Calculated properties

Within r2SCAN on r2SCAN+rVV10 geometries, a surface Hf atom (bonded to 5 O, and to C of the adsorbate; 1.0 Å below the adsorbate-free surface's top heavy atom) beside reacted CF2 (split into CF (on Hf and O) and F (on Hf)) on bare monoclinic HfO2(-111) (coverage 0.76 per nm²) (remark: other products may be lower) is found to have an initial-state Bader charge of Hf (no core hole) of 2.57 e and a net Bader charge of the core-ionized hafnium atom, core-hole charge included of 2.67 e.